Within r²SCAN, N on O's site near the interface of amorphous SiO2 on amorphous InGaZnO4 (model 2) (3.5 Å into the amorphous InGaZnO4 from interface 1) (remark: one site in one model; a metastable level in HSE06; the same calculation in HSE06 missed its lab check) is found to have an Et − Ev (+1/0), a-InGaZnO4 of 0.42 eV and an Et − Ev (0/-1), a-InGaZnO4 of 0.26 eV. interstitial H near the interface of amorphous HfO2 on amorphous InGaZnO4 (5.8 Å into the amorphous InGaZnO4 from interface 1, bonded to 1 O at charge +1, bonded to 1 Ga + 1 In + 1 Zn at charge -1) was studied in r²SCAN (remark: one site in one model; one charge is only metastable; the glass itself may hold the carrier; the same calculation in HSE06 missed its lab check), where its Et − Ev (+1/-1), a-InGaZnO4 equals 2.49 eV. Within TASK, V_O with 2 N substituting for 2 adjacent O, near the amorphous Al2O3/amorphous InGaZnO4 interface (1.5 Å into the a-InGaZnO4 from interface 1) (remark: one site in one model; one charge is only metastable; the glass itself may hold the carrier; the defect moves or rebonds away from this site; the same calculation in HSE06 missed its lab check) is found to have an Et − Ev (+4/+3), a-InGaZnO4 of -0.16 eV.